First-principles data

amorphous SiO2 with 4.1 OH/nm², H2O adsorbed on a full inhibitor layer of methanesulfonic acid (bound by MeSO3H + OH* → CH3SO3* + H2O; 3.4 per nm²), surface cell area 1.45 nm² by r2SCAN+rVV10 (remark: this method missed its lab check on layers' densities and losses; one patch of a glass that a learned potential made; the slab has a lower form) => molecular adsorption energy (negative if bound) -0.60 eV